First-principles data

At the DFT-r2SCAN level, a neutral vacancy on the aluminum sublattice (site 3 of 7) in Al7P3As3Sb (Imm2) (28-atom host supercell) (remark: doubtful: the cell, or its vacuum, may be too small for this result) shows a mean outward shift of the defect site's first shell of neighbours of 0.276 Å and a largest shift of a host atom of 0.737 Å.
According to r²SCAN+D3(BJ), FrVTe2 (001) (C2/c) (5.6 Å thick layer) has a largest spin moment on one atom of 2.190 μB.
At the BLYP level, La4Au2Ag3 (11-20) (P-3m1) (10.2 Å thick layer) shows a work function of 2.12 eV.
According to DFT-PBEsol, Nb4Ag3 (P6/mmm) has a volume of 17.3 Å³ per atom.
According to DFT-r2SCAN, a neutral gold-on-silver antisite in Au2AgSn (P4/mmm) (32-atom host supercell) has a mean outward shift of the defect site's first shell of neighbours of 0.006 Å and a largest shift of a host atom of 0.032 Å.
According to DFT-r2SCAN, LaAl2Ge2 (11-20) (P-3m1) (6.4 Å thick layer) (remark: doubtful: it includes the strain energy of another functional's geometry) has a surface energy of 0.93 J/m².
At the DFT-PBEsol level, UAs (Fm-3m) shows a net magnetic moment of 1.10 μB per atom.
According to DFT-PBEsol, MnFe5CoGe (Pm) has a density of states within about 0.4 eV of the Fermi level of 0.987 states/eV per atom, a spin polarisation near the Fermi level of -0.66 %, a largest spin moment on one atom of 2.366 μB and an energy of mixing from Fe6CoGe and Mn6CoGe in the R-3m structure of 19.75 meV/atom.
According to DFT (LDA), Hf2Se3 (010) (C2/c) (11.1 Å thick layer) has a work function of 4.32 eV.
According to DFT-HSE06, AcCN2F (P21/m) has a theoretical smallest direct gap of 4.943 eV.
According to r²SCAN+SOC, gold at the molybdenum position in Mo2GaC MAX phase (P63/mmc) (1 in every 16 substituted) has a density of states within about 0.4 eV of the Fermi level of 0.516 states/eV per atom.
According to DFT-r2SCAN, MoCrC (11-20) (P3m1) (4.4 Å thick layer) has a work function of 4.09 eV.
According to PBEsol+DMFT, an atomically thin sheet of LiCrBr4 (P2/m) (2 monolayers) has a largest lasting moment of a d shell in the paramagnet of 3.160 μB and a largest instantaneous moment of a d shell of 3.331 μB.
According to PBEsol+SOC, the (11-20) surface of beta-USi2 (P6/mmm) (10.0 Å film) (remark: doubtful: differences from other cells or methods may come from unequal k-meshes, smearings or other settings) has a surface energy of 1.56 J/m².
According to DFT-PBEsol, Mg4SiGeO8 (Pmc21) has a hole mass (harmonic mean over directions) of 2.135 m_e and an energy of mixing from Mg2SiO4 and Mg2GeO4 in the Pnma structure of 3.127 meV/atom.
According to SOGGA, Zr6SnBi2 (10-10) (P-62m) (20.0 Å thick layer) has a work function of 3.64 eV.
At the DFT-r2SCAN level, a neutral Ge vacancy in Sn2GeSi (Ama2) (32-atom cell, from the pure elements) shows a formation energy of 0.35 eV.
At the DFT-HSE06 level, a neutral Te vacancy (4-fold site) in Hf2Sn2S5Te3 (Cm) (36-atom cell, from the pure elements) (remark: doubtful: it includes the strain energy of another functional's geometry) shows a formation energy of 0.19 eV.
According to DFT-PBEsol, a (0001) film of MnPt2Ni9 (about 12 Å thick ({111} on the underlying cubic axes), with Fe for the outermost Ni) has a mean distance to the nearest neighbour of 2.500 Å, a height between the outermost atoms of 10.41 Å and a distance from a replaced site to the nearest atom of the rest of the film of 2.527 Å.
At the DFT-r2SCAN level, AlVO4 (Cmcm) shows a theoretical band gap of 3.48 eV.
At the r²SCAN+D3(BJ) level, a neutral vacancy on the oxygen sublattice (site 5 of 6) in a sheet of HBiSe2O6 (30-atom host supercell) (remark: doubtful) shows an electron affinity of 2.44 eV.
According to DFT-HSE06, a neutral gallium-on-antimony antisite in Ga4N2AsSb (P-4m2) (32-atom host supercell) (remark: doubtful) has a density of states within about 0.4 eV of the Fermi level of 0.164 states/eV per atom.
According to DFT-HSE06, Rb2LiRhH6 (11-20) (P-3m1) (11.8 Å thick layer) has a theoretical band gap of 3.75 eV.
According to PBEsol+SOC, CsCl-type PdCu has a density of states within about 0.4 eV of the Fermi level of 1.075 states/eV per atom.